Computed values

We ran r²SCAN on Ca₂Cu₃TaO₆ (C2/m) and found that its formation energy is -2.25 eV per atom.
When Ho₂Zn(SO₄)₂(TeO₃)₂ (P1̄) is calculated with r²SCAN (remark: 4f moments left out), the magnetic moment is 0.00 μB/atom.
We ran r²SCAN on Cu₂NiGe (101̄1) (P3̄m1) and found that its E_surf is 1.27 J/m².
We ran r2SCAN, from the Fermi surface on OsAl (Pm-3m) and found that its directionally averaged Drude plasma energy is 8.60 eV.
When Ti₃Re₂AuHg (P4/mmm) is calculated with r²SCAN, the bulk elastic modulus is 173 GPa.
We ran HSE on ordered Mg₀.₈Zn₀.₂O (Immm) and found that its magnetic moment is 0.00 μB/atom.
When LuMgNi4 (F-43m) is calculated with r²SCAN, the volume per atom is 13.5 Å3/atom.
When Ba₄Ti₃O₁₀ (Cmce) is calculated with HSE, the calculated energy band gap is 4.23 eV.
We ran GGA-PBEsol on Zr₃GeO₈ (I4̄2m) and found that its G-modulus is 66 GPa and its modulus of elasticity is 180 GPa.
We ran HSE on CaScGaO4 (Pnma) and found that its calculated energy band gap is 5.46 eV.
We ran RPBE on Ti₂CdN (001) (C2/m) (slab: large) and found that its RPBE-calculated adsorption energy E_ads for CO is -0.01 eV.
When Sr₃WO₆ (P2₁/c) is calculated with DD-RSH-CAM with spin-orbit coupling, the calculated energy band gap is 5.91 eV.